Simulation summary

* tetragonal MnCu2Cl4 [I-4]: r2SCAN formation energy -0.98 eV per atom